Simulation summary

| Compound | Space group | Method | Remark | Total magnetic moment per atom [Bohr magnetons per atom] |
|---|---|---|---|---|
| AcSi2 | I41/amd | DFT (r2SCAN) | - | 0.0 |
| SrCa(O2)2 | C2 | DFT (r2SCAN) | - | 0.0 |
| Ba2MgC6O6N6 | R-3 | DFT (r2SCAN) | - | 0.0 |
| ScHfTaO6 | P321 | DFT (r2SCAN) | - | 0.0 |
| Ca7Mg4PdO12 | P3m1 | PBE0 | - | 0.0 |
| Ca2Ni7P4 | Pmn2_1 | r2SCAN+rVV10 | - | 0.0 |
| TbTi2Ga4 | I4/mmm | DFT (r2SCAN) | 4f moments left out | 0.0 |
| Hf2TiSe4 | C2/m | r2SCAN+rVV10 | - | 0.0 |
| Mg7Tl5 | C2/m | r2SCAN+rVV10 | - | 0.0 |
| YAl3N4 | Cm | DFT (LDA) | - | 0.0 |
| KIn2Bi3 | P-421m | r2SCAN+rVV10 | - | 0.0 |
| Ba8Ca8La8Bi7SbO48 | C2/m | r2SCANh | - | 0.0 |
| Cr11Si24S | F222 | r2SCANh | - | 0.0 |
| kotoite (magnesium orthoborate) | - | DFT (r2SCAN) | - | 0.0 |
| Zn24Ga23AlO24N24 | Cm | DFT (r2SCAN) | - | 0.0 |
| FeCo6Zn3 | P2_1/m | DFT (r2SCAN) | - | 0.0 |
| YAG garnet | - | DFT (r2SCAN) | - | 0.0 |
| danburite (CaSi2B2O8) | - | DFT (r2SCAN) | - | 0.0 |
| ZrSnTe3 | Pnma | r2SCAN+rVV10 | - | 0.0 |
| Zn2AlO2N | Pca2_1 | r2SCAN+rVV10 | - | 0.0 |
| K2Si | R-3m | r2SCAN+rVV10 | - | 0.0 |
| Sc3Mg2Os | Cmmm | DFT (r2SCAN) | - | 0.0 |
| Y2Au3Cd3 | R3m | DFT (r2SCAN) | - | 0.0 |
| Li2SrZn | R3m | rev-vdW-DF2 | - | 0.0 |
| NaTa4O8 | Cm | DFT (r2SCAN) | - | 0.0 |
| Ta5As4 | I4/m | DFT (r2SCAN) | - | 0.0 |
| NaLi15Ta16O48 | P-1 | r2SCANh | - | 0.0 |
| Zn8Ge8Te8SO47 | P1 | r2SCANh | - | 0.0 |
| cesium graphite | P6/mmm | DFT (r2SCAN) | - | 0.0 |
| Ca2SiS4 | Pnma | DFT (r2SCAN) | - | 0.0 |
| Sc5S7 | P-1 | DFT (r2SCAN) | - | 0.0 |
| ScMnGe | P-62m | DFT (r2SCAN) | - | 0.0 |